PET-OMAD-S (machine-learned potential) run on C40 TaSi2 in P6422, (0001) facet, film thickness 6.6 Å finished: surface energy = 2.3 J/m^2
MACE-MPA-0 (machine-learned potential) run on LaTaO4 in Cmc21, (010) surface, 14.7 Å film finished: surface energy = 0.7 J/m^2
DFT (LDA) run on tetragonal AuLaSb2 in P4/nmm, (100) facet, film thickness 4.4 Å finished: surface energy = 0.9 J/m^2
MACE-MPA-0 (machine-learned potential) run on monoclinic TiGeSi in C2/c, (001) facet, film thickness 4.3 Å finished: surface energy = 1.5 J/m^2
PET-OMat-S (machine-learned potential) run on wurtzite AlN, (11-20) facet, film thickness 6.3 Å finished: surface energy = 2.2 J/m^2
SevenNet-0 (machine-learned potential) run on hexagonal Nb2TaP3 in P-6m2, (11-20) facet, film thickness 8.3 Å finished: surface energy = 1.9 J/m^2
DFT (LDA) run on trigonal Cd2BaSb2 in P-3m1, (10-11) facet, film thickness 3.7 Å (remark: doubtful: it includes the strain energy of another functional's geometry) finished: surface energy = 0.5 J/m^2
DFT (LDA) run on monoclinic Zn3S2Se in Cc, (010) facet, film thickness 11.4 Å finished: surface energy = 0.6 J/m^2
rev-vdW-DF2 run on orthorhombic ReMoS2Te2 in Imm2, (110) facet, film thickness 15.3 Å (remark: doubtful: it includes the strain energy of another functional's geometry) finished: surface energy = 0.7 J/m^2
revPBE run on cubic Pd in Fm-3m, (111) facet, film thickness 18.2 Å (remark: doubtful: it includes the strain energy of another functional's geometry) finished: surface energy = 1.1 J/m^2 [measured: Pd (fcc, Fm-3m): mean surface energy 2.1 J/m²]
non-SCC DFTB (tight binding) run on orthorhombic Si2C in Imm2, (100) facet, film thickness 8.1 Å finished: surface energy = 1.7 J/m^2
DFT-PBEsol run on trigonal MoAlNb in P3m1, (11-20) facet, film thickness 9.0 Å finished: surface energy = 2.4 J/m^2
DFT (LDA) run on tetragonal Ru2NbTi in P4/mmm, (110) facet, film thickness 6.6 Å (remark: doubtful: it includes the strain energy of another functional's geometry) finished: surface energy = 2.9 J/m^2
DFT-PBE run on tetragonal InYN2 in P4/mmm, (110) facet, film thickness 7.1 Å (remark: doubtful: it includes the strain energy of another functional's geometry) finished: surface energy = 0.8 J/m^2
DFT-r2SCAN run on ε-FeSi in P213, (001) surface, 6.6 Å film finished: surface energy = 2.0 J/m^2
DFT-PBEsol run on B2 AlSc, (110) facet, film thickness 21.3 Å finished: surface energy = 1.5 J/m^2
PBE+D3 run on orthorhombic Cu2GeSe3, (100) facet, film thickness 6.0 Å (remark: doubtful: it includes the strain energy of another functional's geometry) finished: surface energy = 0.7 J/m^2
DFT-r2SCAN run on trigonal AlYN2 in P3m1, (11-20) facet, film thickness 6.9 Å (remark: doubtful: it includes the strain energy of another functional's geometry) finished: surface energy = 0.8 J/m^2
DFT (LDA) run on rhombohedral CuPt in R-3m, (10-11) facet, film thickness 4.6 Å finished: surface energy = 2.2 J/m^2
DFT-r2SCAN run on rhombohedral ordered PbS0.5Se0.5 in R-3m, (10-10) facet, film thickness 6.1 Å (remark: doubtful: it includes the strain energy of another functional's geometry) finished: surface energy = 0.4 J/m^2
DFT-PBEsol run on PbFCl-type LaOCl, (100) facet, film thickness 6.1 Å finished: surface energy = 0.8 J/m^2
DFT-PBE run on monoclinic HfO2 in P21/c, (001) facet, film thickness 13.2 Å finished: surface energy = 1.4 J/m^2
r2SCAN+SOC run on ThCr2Si2-type Pd2LaAs2, (100) facet, film thickness 10.6 Å (remark: doubtful: it includes the strain energy of another functional's geometry) finished: surface energy = 1.1 J/m^2
DFT-PBE run on orthorhombic ordered Cd0.4Hg0.6Se0.2Te0.8 in Imm2, (100) facet, film thickness 4.6 Å finished: surface energy = 0.1 J/m^2